DFT results

r²SCAN gives ordered Sc<sub>0.5</sub>In<sub>0.25</sub>Al<sub>0.25</sub>N [R3m, No. 160] (remark: doubtful: two programs disagree under PBEsol) a n<sub>e</sub> − n<sub>o</sub> of -0.023.
WC predicts that ZnPb<sub>3</sub>Se<sub>4</sub> [I-42m, No. 121] (remark: doubtful: it includes the strain energy of another functional's geometry) has an enthalpy of formation of -0.32 eV/atom.
r²SCAN predicts that Pb2CGe [I-42d] has a calculated bandgap energy of 0.00 eV.
LDA predicts that AgTlSnCl3F3 [P1] (remark: doubtful: it includes the strain energy of another functional's geometry) has an energy of mixing ΔE<sub>mix</sub> (reference states: AgTlSnF<sub>6</sub> and AgTlSnCl<sub>6</sub>, both in space group P312) of -30.00 meV atom⁻¹.
MACE-MPA-0 (machine-learned potential) gives Sr₂CoCu [R3m] an enthalpy of formation of 0.12 eV/atom.
rVV10 predicts that Nb2ZnC [P63/mmc] has an enthalpy of formation of -0.38 eV/atom.
MACE-MPA-0 (machine-learned potential) gives Cu<sub>2</sub>GeSSe<sub>2</sub> [Cmc2<sub>1</sub>, No. 36] a lowest ω<sub>opt</sub>(Γ) (< 0 if imaginary) of 47.06 cm⁻¹.
PBEsol predicts that In<sub>5</sub>Mg<sub>3</sub>Au<sub>4</sub> [P-43m, No. 215] has a density of states within about 0.4 eV of the Fermi energy of 0.365 states/eV per atom, a G<sub>VRH</sub> of 25.76 GPa, a modulus of elasticity (Hill average) of 69.29 GPa, a C<sub>11</sub> of 105.0 GPa, a C<sub>12</sub> of 58.99 GPa and a C<sub>44</sub> of 27.79 GPa.
rVV10 predicts that LiBO2 [C2/c] has an enthalpy of formation of -2.41 eV/atom. Experimentally, LiBO2 (P21/c) has a formation enthalpy of -1019.2 kJ/mol (298.15 K).
r²SCAN predicts that Al<sub>2</sub>In<sub>2</sub>N<sub>3</sub>Sb [Pm, No. 6] (-1.5% biaxial strain in the (100) plane) has a lowest ω<sub>opt</sub>(Γ) (< 0 if imaginary) of 70.54 cm⁻¹.
PBEsol predicts that VHfCSi [Pmn2<sub>1</sub>, No. 31] (on the lattice of HfTiCSi) has a mean nearest-neighbour (NN) spacing of 2.193 Å and a mean distance d<sub>avg</sub> of the 6 nearest atoms from the V site of 2.325 Å.
HSE06 predicts that Zn<sub>3</sub>BeMg<sub>2</sub>Te<sub>6</sub> [P3m1, No. 156] has a calculated bandgap energy of 2.46 eV.